SrMg2Pd2 [I4/mmm, No. 139] by DFT (r2SCAN) -> plasma frequency 5.15 eV, rms Fermi velocity 8.09 ×10⁵ m/s, resistivity times mean free path 15.7 ×10⁻¹⁶ Ω m², lowest plasma frequency 4.92 eV, highest plasma frequency 5.60 eV, resistivity times mean free path along best axis 13.8 ×10⁻¹⁶ Ω m²
Sr2Ca2Cu3GaO9 [Ima2, No. 46] by DFT (r2SCAN) -> plasma frequency 2.60 eV, rms Fermi velocity 4.35 ×10⁵ m/s, resistivity times mean free path 34.1 ×10⁻¹⁶ Ω m², lowest plasma frequency 0.31 eV, highest plasma frequency 3.18 eV, resistivity times mean free path along best axis 23.0 ×10⁻¹⁶ Ω m²